First-principles data

MnPS3 (manganese phosphorus trisulfide) [C2/m, #12], 2D slab, 1 layer by rev-vdW-DF2 (remark: not the ground state) → cleavage energy Ecl 0.29 J/m2
YC2 [Immm], under +1% of biaxial strain in the (100) plane by r2SCAN → density of states N(E) averaged over approximately EF ± 0.4 eV 0.253 states/eV per atom
PtPdSi2 [Pmn21, #31], (100) face, 7.1 Å film by PET-MAD-S 1.6 (machine-learned potential) → E_surf 1.54 J/m2
HfVO4 [Pmc21, #26] by PBEsol → atomic volume 17.4 Å3/atom